formula  symmetry  system  theory  remark  result
3R-silver indium oxide  -  indium interstitial (In_i), in equilibrium with the phases into which the crystal would decompose  r2SCAN with HSE06 band edges  further charges may be stable  defect formation enthalpy with the Fermi energy at midgap 3.58 eV
antiperovskite InSc3N  #221  dilute P dopant  r²SCAN  it replaces N  solution energy E_sol at solute saturation 0.91 eV; misfit volume ΔV 24.7 Å³ per solute atom
Sn2Hg3Ag4Se9  #1  selenium vacancy (V_Se), site 1a at -0.04 0.34 0.41, in the growth that favours it most  r2SCAN+rVV10 with HSE06 band edges  further charges may be stable  formation energy in the +2 charge state with the Fermi level at the valence band maximum 0.12 eV; formation energy in the 0 charge state with the Fermi level at the valence band maximum 0.21 eV
ordered In0.875Al0.125As  #216  magnesium at the indium position (Mg_In), site 24g at 0.0 0.25 0.25  r2SCAN+rVV10 with HSE06 band edges  -  acceptor ionization energy (-1/0) 0.04 eV; (-1/0) charge transition level below the CBM 0.66 eV